Formula & Space group & Case & Method & Result & expt. \\
\hline
IrOsSbTeSeS & Pc, monoclinic & - & r2SCAN & crystallographic density D$_{x}$ 10.62 g cm⁻³; E$_{hull}$ (compound itself excluded from the hull) 92 meV atom⁻¹; cohesive energy 4.60 eV atom⁻¹ & - \\
Rb$_{3}$TlCu$_{2}$Nb$_{2}$O$_{2}$Te$_{6}$ & P2$_{1}$, monoclinic & - & r2SCAN & crystallographic density D$_{x}$ 4.88 g cm⁻³; E$_{hull}$ (compound itself excluded from the hull) 52 meV atom⁻¹; cohesive energy 3.83 eV atom⁻¹ & - \\
Ta$_{4}$ReN$_{3}$ & Amm2, orthorhombic & - & r2SCAN & crystallographic density D$_{x}$ 16.18 g cm⁻³; cohesive energy 7.70 eV atom⁻¹; DOS at E$_{F}$ 0.131 per eV per atom & - \\
La$_{8}$Pt$_{8}$H & Cmm2, orthorhombic & non-spin-polarized & r2SCAN & crystallographic density D$_{x}$ 10.93 g cm⁻³; cohesive energy 5.87 eV atom⁻¹; DOS at E$_{F}$ 0.654 per eV per atom & - \\
Nb$_{4}$CoGa & Cmmm, orthorhombic & - & r2SCAN & crystallographic density D$_{x}$ 8.57 g cm⁻³; E$_{hull}$ (compound itself excluded from the hull) 30 meV atom⁻¹; cohesive energy 5.75 eV atom⁻¹; DOS at E$_{F}$ 0.75 per eV per atom & - \\
Y$_{3}$Ni & Pnma, orthorhombic & - & r2SCAN & crystallographic density D$_{x}$ 5.07 g cm⁻³; E$_{hull}$ (compound itself excluded from the hull) -11 meV atom⁻¹; cohesive energy 4.46 eV atom⁻¹; DOS at E$_{F}$ 0.94 per eV per atom & - \\
TlVO$_{3}$ (thallium metavanadate) & Pbcm, orthorhombic & - & r2SCAN & crystallographic density D$_{x}$ 6.05 g cm⁻³; E$_{hull}$ (compound itself excluded from the hull) 2 meV atom⁻¹; cohesive energy 5.16 eV atom⁻¹ & density 6.09 g/cm³ (290 K) \\
RbTi3TaSi6As2 & Amm2 & - & r2SCAN & crystallographic density D$_{x}$ 5.38 g cm⁻³; E$_{hull}$ (compound itself excluded from the hull) 68 meV atom⁻¹; cohesive energy 4.91 eV atom⁻¹; DOS at E$_{F}$ 0.28 per eV per atom & - \\
CsCuAu$_{4}$ & Cmmm, orthorhombic & - & r2SCAN & crystallographic density D$_{x}$ 12.29 g cm⁻³; E$_{hull}$ (compound itself excluded from the hull) 80 meV atom⁻¹; cohesive energy 3.16 eV atom⁻¹; DOS at E$_{F}$ 0.22 per eV per atom & - \\
Ca$_{4}$Bi$_{9}$CdSbO$_{30}$ & P312, trigonal & - & r2SCAN+rVV10 & crystallographic density D$_{x}$ 7.13 g cm⁻³; E$_{hull}$ (compound itself excluded from the hull) 47 meV atom⁻¹; cohesive energy 4.19 eV atom⁻¹ & - \\
Nb$_{4}$CuC$_{3}$Sb & P3m1, trigonal & - & r2SCAN & crystallographic density D$_{x}$ 7.93 g cm⁻³; cohesive energy 6.53 eV atom⁻¹; DOS at E$_{F}$ 0.679 per eV per atom & - \\
TaHSe$_{2}$ & R3m, rhombohedral & - & r2SCAN+rVV10 & crystallographic density D$_{x}$ 8.31 g cm⁻³; E$_{hull}$ (compound itself excluded from the hull) -153 meV atom⁻¹; cohesive energy 4.88 eV atom⁻¹ & - \\